First-principles data

PET-OMat-S (machine-learned potential) gives the point defect Nb$_{Li}$[0] in ordered LiTa$_{0.5}$Nb$_{0.5}$O$_3$ (Amm2) (30-atom supercell, referenced to the pure elements) an E$_f$ of 3.52 eV.
SevenNet-0+D3(BJ) (machine-learned potential) gives the point defect S$_{i}$[0] in Zn$_3$S$_2$Se (I$\bar{4}$m2) ((001) biaxial strain ε = -1.5%, 30-atom cell, relative to the pure elements) an E$_f$ of 1.74 eV.